compound, symmetry, case, theory, substitution energy [eV]
Hf3Ti3C2N4, P3m1, "Mo substituting for Hf (site 2 of 3), 1 in 12", PET-OMat-S (machine-learned potential), 2.65